## ordered Sn0.5Si0.5O2 in P2
BLYP results
ΔEf: -1.88 eV per atom